Calculations on In2AlGaO6 (space group R3) with RPBE yield an energy of mixing from InGaO3 and InAlO3 in the R32 structure of -1.015 meV/atom.